Simulation summary

With LDA, we obtain for SnReS2Se2 (P-6m2) a near-Fermi-level density of states (DOS, window half-width ≈ 0.2 eV) of 0.441 states/eV per atom.
Calculations on Ca2ZnAl3 (R-3m) with r²SCAN+SOC yield an E_form of -0.3 eV/atom.
With Hartree-Fock, we obtain for MgCd4S2Se3 (R3m) (under uniaxial strain of -1.5% in the [0001] direction) a total energy per atom referenced to zero strain of 1.486 meV per atom and a tension-positive uniaxial stress of -1.093 GPa.
Calculations on gray antimony (Sb) ((10-10) in-plane biaxial strain of +3%) with r²SCAN+SOC yield a near-Fermi-level density of states (DOS, window half-width ≈ 0.2 eV) of 0.079 states/eV per atom.
Calculations on MgCuO2 (P4/mmm) with PBEsol+D4 (remark: without LO-TO splitting) yield a highest optical phonon frequency at Γ of 718 cm⁻¹.
With HSE06, we obtain for Hg2OTe (Cm) a near-Fermi-level density of states (DOS, window half-width ≈ 0.4 eV) of 0.070 states/eV per atom.
Calculations on Pb2AlNbO6 (Fm-3m) with PBEsol yield a hole eff. mass (directional harmonic avg.) of 0.424 m0, a Hill shear modulus of 95.47 GPa, a modulus of elasticity (Hill average) of 244.4 GPa, an elastic constant C11 of 291.8 GPa and an elastic constant C12 of 131.8 GPa.
Calculations on TiAu2Cu (P4mm) with r2SCAN yield a net magnetic moment μ of 0.3 μ_B/atom.
Calculations on magnesium boron nitride (P4/mmm) with PBEsol yield an E_form of -0.9 eV/atom.
With r2SCAN, we obtain for Ti6Nb3NiPd2 (Cmmm) a near-Fermi-level density of states (DOS, window half-width ≈ 0.4 eV) of 0.991 states/eV per atom.
With r2SCAN, we obtain for HfNb3CN3 (Amm2) a near-Fermi-level density of states (DOS, window half-width ≈ 0.2 eV) of 0.283 states/eV per atom.
With PET-OMAD-S (machine-learned potential), we obtain for Ga2AlP2As (I-4m2) (-2.25% biaxial strain in the (001) plane) a total energy per atom referenced to zero strain of 7.883 meV per atom and a mean in-plane stress σ∥ (positive = tensile) of -2.750 GPa.